First-principles data

bare monoclinic HfO2(001), O atom (bonded to H and O; donating an H bond to O) of intact adsorbed H2O2, coverage 0.95 per nm² by HSE06 ΔSCF on r2SCAN+rVV10 geometries (remark: its lab check passed, but had no case like this; the surface is metastable, as it has a lower form; at best metastable, as a reacted form is lower; a bond of the surface opens; less sure, as electrons probably drifted into a level that the hole pulls down) => core-level O 1s binding energy (from the vacuum level of the adsorbate-free surface, calibrated to one measured line) 539.53 eV, core-level O 1s binding-energy shift (relative to the substrate's own line) 3.49 eV
O diffusing along the Rh(111)/TiN(111) CSL interface (N termination), matched at 16:13 surface cells, rotated by 13.9°, TiN strained by -0.4% and -0.4% by RPBE (remark: the same calculation in r2SCAN missed its lab check; an idealized interface; metastable, as the host can rebuild around the defect) => migration barrier of the interstitial O (along [-101]) 1.12 eV, migration barrier of the interstitial O (along [1-21]) 1.12 eV
cubic ZrC (Fm$\bar{3}$m, No. 225), Bi dissolved, rich limits set by the pure elements or spontaneous vacancies, ignoring other compounds by optB86b-vdW on r2SCAN geometries (remark: the same calculation in r2SCAN missed its lab check) => equilibrium activation energy of diffusion by C vacancies, from its most stable site (Zr-rich) 3.40 eV, equilibrium activation energy of diffusion by C vacancies, from its most stable site (C-rich) 5.54 eV
amorphous ternary oxide containing indium and gallium in a mole ratio of 1 to 2, In atom (bonded to 6 O; to 5 O without the defect; 2.83 Å from the defect) at interstitial H (charge -1; as a hydroxyl; nearest metals Ga at 2.5 Å, Ga at 2.6 Å, In at 2.6 Å, Ga at 2.8 Å and In at 2.8 Å) by HSE06 on r2SCAN geometries (remark: such values missed their lab check, which had only other elements; a learned potential made the glass; metals trap two of the electrons, and in HSE06 such forms are almost never as stable as charge +1; includes a lasting rearrangement of the glass) => quadrupole coupling C_Q of ¹¹⁵In 312 MHz
the gas-phase dissociative ionization e⁻ + NbCl4(OiPr) → NbCl4⁺ + OiPr + 2 e⁻ by ωB97M-V//ωB97X-D3(BJ) (remark: not checked against measurements) => thermochemical threshold energy at 0 K 11.18 eV
ligand-exchange pathway from HfH$_{2}$I$_{2}$ + SiH$_{4}$ to HfH$_{3}$I + SiH$_{3}$I in the gas phase by ωB97X-D3(BJ) => Hf-H distance (new bond in the first product) 1.84 Å, Hf-H Mayer bond order (new bond in the first product) 0.97, Hirshfeld charge on the Hf in the first product 0.66 e, Si-I distance (new bond in the second product) 2.42 Å, Si-I Mayer bond order (new bond in the second product) 1.14, Hirshfeld charge on the Si in the second product 0.28 e
Si2CN4 (Aea2), Pb on C's site by HSE => distance from the Pb atom to its nearest neighbour, N (charge -2) 2.03 Å, displacement of the Pb atom from the lattice site (charge -2) 0.85 Å, distance from the Pb atom to its nearest neighbour, N (charge -3) 2.06 Å, displacement of the Pb atom from the lattice site (charge -3) 0.98 Å
amorphous multicomponent oxide with In, Ga and Zn cations in a mole ratio of 4:1:1, Ga atom (bonded to 4 O at 1.83 to 1.88 Å), defect-free, quenched sample 7 by r2SCAN with semicore states (remark: such values missed their lab check; a learned potential made the glass) => quadrupole coupling C_Q of ⁷¹Ga 12.7 MHz